DFT results

A sheet of GeSiS3 [P21/c] (2 layers) was studied in rVV10, where its ionization energy equals 6.0 eV.
Within v2-sregTM, MgAg4Al2 [R-3m, no. 166] is found to have a density of states within about 0.2 eV of the Fermi level of 0.279 states/eV per atom.
Within DFT-r2SCAN, a Sb substitutional on Se (Sb_{Se}) in AgZn2AlSe4 [I-42m, no. 121] (1/16 substitution) (remark: doubtful) is found to have a calculated widest gap near the Fermi level of 0.812 eV.
Within BEEF-vdW, Sn substituting for Sb in Mn2Ni9Sb [P4/mmm] (1 in 4) is found to have a density of states within about 0.4 eV of the Fermi level of 0.913 states/eV per atom, a spin polarisation near the Fermi level of -0.11 %, a net spin moment of the cell of 39.86 μB and a largest spin moment on one atom of 3.267 μB.
A Ga substitutional on Si (Ga_{Si}) (4-fold site) in Sr2Cu4ZnSi3 [C222, no. 21] (1/9 substitution) was studied in DFT-r2SCAN, where its density of states within about 0.4 eV of the Fermi level equals 0.383 states/eV per atom.
monoclinic distrontium silicate was studied in optPBE-vdW (remark: doubtful: it includes the strain energy of another functional's geometry), where its formation energy equals -3.3 eV/atom. In experiments on it, the formation enthalpy is -2329 kJ/mol (monoclinic).
Within DFT-r2SCAN, an Au substitutional on Hf (Au_{Hf}) in HfNi2Si2 [I4/mmm, no. 139] (1/5 substitution) is found to have a substitution energy of 4.2 eV.
a (010)-oriented HgZn4S2Te3 surface [Cm, no. 8] (t_film = 8.3 Å) was studied in DFT-HSE06, where its surface energy equals 0.2 J/m2.
Within PET-OMat-S+D3(BJ) (machine-learned potential), an isolated sheet of InGaSSe [Cm, no. 8] (number of layers: 1) is found to have a cleavage energy of 0.4 J/m2.
Within DFT-HSE06, a (010)-oriented CoNi2Te2 surface [Ibam, no. 72] (t_film = 10.4 Å) is found to have a work function of 4.6 eV.
Within r2SCAN+SOC, Sr2TiAlO6 [Fm-3m, no. 225] is found to have a density of states within about 0.4 eV of the Fermi level of 0.460 states/eV per atom.
Within TM, AlB3N3As [Pm, no. 6] is found to have a density of states within about 0.4 eV of the Fermi level of 0.154 states/eV per atom.
Within PET-OMAD-S (machine-learned potential), the neutral H interstitial (H_{i}) in Sr2AgBi [Fm-3m, no. 225] (vs. pure elements, 32 atoms/cell) is found to have a formation energy of 0.1 eV.
Ta4WMo [P4/mmm, no. 123] was studied in DFT (LDA) (remark: doubtful: it includes the strain energy of another functional's geometry), where its formation energy equals -0.1 eV/atom.
Within DFT-PBEsol, neutral Ti on the Cu site (Ti_{Cu}) in Ti3Cu [Pm-3n, no. 223] (32-atom supercell, Ti-rich conditions) is found to have a formation energy of 0.9 eV.
a (11-20)-oriented La2RhPtP2 surface [P-6m2, no. 187] (t_film = 8.3 Å) was studied in DFT-PBEsol, where its surface energy equals 1.5 J/m2.